| Compound | Space group | System | experiment | Theory | Remark | Result |
|---|---|---|---|---|---|---|
| La2PdCuGe2 | P-6m2, no. 187 | - | - | rev-vdW-DF2 | - | density of states within about 0.4 eV of the Fermi level 0.639 states/eV per atom |
| Zr3AlC2 MAX phase | P63/mmc | Ru substituting for Al, 1 in 6 | - | optB88-vdW | - | density of states within about 0.4 eV of the Fermi level 0.369 states/eV per atom |
| (010) ScAgF4 surface | P2_1/c, no. 14 | 7.8 Å thick film | - | LDA | - | ionization energy 6.82 eV |
| CsCl-type IrAl | - | Sb_Ir, 1 out of 16 | - | PBEsol | - | substitution energy 4.79 eV |
| Cd5S4Se | I-4 | (100) surface, 4.6 Å film | - | PBEsol | - | surface energy 0.62 J/m² |
| (100) ZrIn3 surface | I4/mmm, no. 139 | 8.4 Å thick film | - | HSE06 | - | density of states within about 0.2 eV of the Fermi level 0.611 states/eV per atom |
| HfNb4N5 | I4/m | (100) surface, 7.0 Å film | - | HISS | - | density of states within about 0.2 eV of the Fermi level 0.289 states/eV per atom |
| chalcopyrite AgInSe2 | I-42d | (110) surface, 6.4 Å film | - | SCAN | doubtful: it includes the strain energy of another functional's geometry | surface energy 0.34 J/m² |
| NbMo3Se6Te2 | P3m1, no. 156 | V_Te[0] (site 2 of 2), calculated in a cell of 36 atoms | - | OFR2 | - | density of states within about 0.4 eV of the Fermi level 0.282 states/eV per atom |
| InAs (indium arsenide) | P4_2/mnm, no. 136 | (001) facet, 4.3 Å thick film | InAs (F-43m): ionisation energy 5.31 eV (photothreshold) | PBEsol+D3(BJ) | - | ionization energy 5.27 eV |
| Mg2Hf3ZrIn2 | Fmmm | - | - | PBEsol | - | formation energy -0.12 eV per atom |
| GaAl4P2Sb2As | C2, no. 5 | - | - | HSE06 | - | computed band gap 1.43 eV |
| (100) WPt2Ni surface | I4/mmm, no. 139 | 9.5 Å thick film | - | r2SCAN | - | work function 5.37 eV |
| Ca2AgZn4Ge3 | P-4m2, no. 115 | Ag_Zn[0] (site 3 of 3), 30-atom supercell, elemental reference states | - | PBEsol | - | formation energy 0.30 eV |
| NbW2Mo4 | I4mm | (100) surface, 6.3 Å film | - | r2SCAN | doubtful: the cells may differ in a second way, such as a distortion that only some of them made, so their differences needn't come from the stated change | surface energy 3.66 J/m² |
| Ru5RhPt2 | P3m1 | (11-20) surface, 4.1 Å film | - | PBEsol | - | work function 4.84 eV |
| (010) Cd2ZnS2Te surface | Imm2, no. 44 | 8.4 Å thick film | - | SG4 | - | electron affinity 4.03 eV |
| (11-20) Cs2LiIrBr6 surface | P-3m1, no. 164 | 7.4 Å thick film | - | TASK | - | ionization energy 5.37 eV |
| (110) Au3Sn2Sb2 surface | C2/m, no. 12 | 8.1 Å thick film | - | PBEsol | - | density of states within about 0.2 eV of the Fermi level 0.439 states/eV per atom |
| (001) La4YSe5 surface | I4/m, no. 87 | 11.9 Å thick film | - | r2SCAN | - | work function 2.36 eV |
| MgCu3Zn2 | - | (10-10) film, about 11 Å thick | - | PBEsol | - | work function 4.35 eV |
| MgLa14Bi | P4/mmm, no. 123 | V_La[0] (site 4 of 5), 32-atom supercell, elemental reference states | - | HSE06 | doubtful: it includes the strain energy of another functional's geometry | formation energy 1.49 eV |
| ZrPtPd2 | P4/mmm | - | - | r2SCAN | - | volume 16.1 Å³ per atom |
| Hf3Rh2NiInAl2 | Cm, no. 8 | Al_Rh[0], calculated in a cell of 27 atoms | - | r2SCAN | - | mean outward shift of the defect site's first shell of neighbours 0.068 Å; largest shift of a host atom 0.155 Å |